r2SCAN+rVV10 run on amorphous SiO2 of low density, one Kr atom, at one cell's lowest site, centred 3.42 Å from the nearest atom of the undisturbed glass, closest contact Kr to O 3.44 Å, at rest (remark: the glass is a bond-switching model) finished: guest harm. vib. freq. (highest, glass fixed) = 50 cm⁻¹, 2nd highest harmonic vibrational wavenumber of the guest in the rigid glass = 30 cm⁻¹, 3rd highest harmonic vibrational wavenumber of the guest in the rigid glass = 20 cm⁻¹